We ran DFT-PBEsol on silicon replacing gallium (site 3 of 3) in orthorhombic Sr2Ir3AgGa4 (C222, No. 21) (1 out of 12) and found that its density of electronic states g(E) within roughly 0.4 eV on either side of the Fermi level is 0.473 states/eV per atom. We ran DFT-PBEsol on Cd substituting for Al (6-fold site) in Y3Ag2Al7 (C2/m) (1 in 21) and found that its substitution energy E_sub is 0.53 eV.